Computed values

Crystal & Case & Functional & Remark & Surface energy γ (mean of both faces, relative to the crystal and free H2O at 0 K) [J/m²] & Binding energy per adsorbed H$_2$O relative to the pristine film (negative for favorable binding) [eV] \\
\hline
substrate-free GeO$_2$ film (tetragonal rutile, P42/mnm) with (110) orientation and 4 layers of cations & 2×1 slab model with a 36 Å² cross section, 1 H$_2$O added to each of its two faces & r2SCAN+rVV10 & this method missed its lab check & 0.7 & -1.585 \\